DFT results

When BeHgS2 (space group Cm) (+0.75% isotropic strain within the (001) plane) is calculated with r2SCAN, the minimum optical phonon frequency ω_min at the Γ point (imaginary modes negative) is 22.79 cm^-1, the mean electronic dielectric constant ε∞ is 6.693 and the isotropically averaged refractive index n(λ → ∞) is 2.587. We ran OFR2 on WCrB2 (space group Amm2) and found that its volume is 9.3 Å³/atom. When Hf2Sn3S10 (space group P-3m1) (+3.6% [11-20]/[0001] shear strain) is calculated with rVV10, the calculated band-gap energy is 0.88 eV. We ran r2SCAN on Ni2In3 (space group P-3m1) (+2% biaxial strain in the (11-20) plane) (remark: without LO-TO splitting) and found that its maximum zone-center phonon frequency (no LO-TO splitting) is 199 cm^-1. We ran vdW-DF-cx on Ti2C (space group Cmcm) (using the Ti2O cell parameters) and found that its mean density of states in a window of roughly ±0.2 eV centred on EF is 0.606 states/eV per atom. When WSi5C6 (space group P3m1) is calculated with r2SCAN (remark: without LO-TO splitting), the maximum zone-center phonon frequency (no LO-TO splitting) is 906 cm^-1. We ran r2SCAN on Sr2BaIn (space group P4mm) (on the lattice of Sr2BaAl) and found that its nearest-neighbor distance averaged over all atoms is 3.670 Å and its ⟨d⟩ from the In site to its 8 NNs is 3.538 Å. We ran PET-OMAD-S (machine-learned potential) on ZrRhPtAu (space group Pmmm) (remark: without LO-TO splitting) and found that its maximum zone-center phonon frequency (no LO-TO splitting) is 188 cm^-1. When TiLi2 (space group P6/mmm) is calculated with HSE06, the mean density of states in a window of roughly ±0.2 eV centred on EF is 0.482 states/eV per atom, the avg. Fermi velocity vF is 4.893 10⁵ m/s, the Voigt–Reuss–Hill shear modulus is 19.76 GPa, the modulus of elasticity (Hill average) is 50.52 GPa, the C11 is 70.75 GPa and the C12 is 17.07 GPa. When VRuNiAu (space group Pmmm) is calculated with LDA (remark: doubtful: it includes the strain energy of another functional's geometry), the heat of formation is -0.03 eV atom⁻¹. We ran r2SCAN on NbMo3Pd8 (space group C2/m) and found that its bulk modulus B0 is 232 GPa. When Ba10CaLa (space group I4/mmm) (-1% biaxial strain in the (100) plane) is calculated with r2SCAN (remark: without LO-TO splitting), the maximum zone-center phonon frequency (no LO-TO splitting) is 110 cm^-1.